Simulation summary

hybrid DFT (HSE06) gives a Mg(Hf)-H(i) pair in monoclinic hafnium oxide a binding energy (positive if they attract) (Fermi level at mid-gap) of 1.08 eV, a binding energy (positive if they attract) (Fermi level at the conduction band's bottom) of -0.25 eV and a binding energy (positive if they attract) (between neutral defects) of 4.58 eV.